Task: estimate the r²SCAN+D3(BJ)-ATM result for V3SrO7 [Pmmn, orthorhombic].
Answer: largest local magnetic moment (spin contribution) 0.779 μB

Task: estimate the HSE result for Ni2FeNb [I4/mmm, tetragonal].
Answer: electronic DOS in a window of about ±0.2 eV centered on the Fermi energy 0.300 states/eV per atom, spin polarization near the Fermi level -22.67 % and largest local magnetic moment (spin contribution) 2.853 μB